orthorhombic BaHgS2 [#26]; DD-RSH-CAM with spin-orbit coupling; calculated DD-RSH-CAM direct–fundamental gap difference E_g,dir − E_g: 0.07 eV
CsTl7(TeO3)4 [P1]; DD-RSH-CAM with spin-orbit coupling; calculated DD-RSH-CAM direct–fundamental gap difference E_g,dir − E_g: 0.03 eV
orthorhombic Ba2BiInS5 [#36]; DD-RSH-CAM with spin-orbit coupling; calculated DD-RSH-CAM direct–fundamental gap difference E_g,dir − E_g: 0.46 eV
orthorhombic Rb2(NO2)Cl [#26]; DD-RSH-CAM with spin-orbit coupling; calculated DD-RSH-CAM direct–fundamental gap difference E_g,dir − E_g: 0.15 eV
monoclinic Li3PO2S2 [#14]; DD-RSH-CAM; calculated DD-RSH-CAM direct–fundamental gap difference E_g,dir − E_g: 0.14 eV
Ca2SnS4 [Ama2]; DD-RSH-CAM with spin-orbit coupling; calculated DD-RSH-CAM direct–fundamental gap difference E_g,dir − E_g: 0.09 eV
orthorhombic Ta3Ir3ZnSb2 [#44]; DD-RSH-CAM with spin-orbit coupling; calculated DD-RSH-CAM direct–fundamental gap difference E_g,dir − E_g: 0.18 eV
antifluorite Rb2Te [Fm-3m]; DD-RSH-CAM with spin-orbit coupling; calculated DD-RSH-CAM direct–fundamental gap difference E_g,dir − E_g: 0.21 eV
tetragonal CsLiBr2 [#129]; DD-RSH-CAM with spin-orbit coupling; calculated DD-RSH-CAM direct–fundamental gap difference E_g,dir − E_g: 0.16 eV
monoclinic NaH2Se(SeH) [#4]; DD-RSH-CAM with spin-orbit coupling; calculated DD-RSH-CAM direct–fundamental gap difference E_g,dir − E_g: 0.00 eV
tetragonal MgIn2SiP4 [#121]; DD-RSH-CAM with spin-orbit coupling; calculated DD-RSH-CAM direct–fundamental gap difference E_g,dir − E_g: 0.04 eV
double perovskite cesium sodium indium chloride; DD-RSH-CAM with spin-orbit coupling; calculated DD-RSH-CAM direct–fundamental gap difference E_g,dir − E_g: 0.00 eV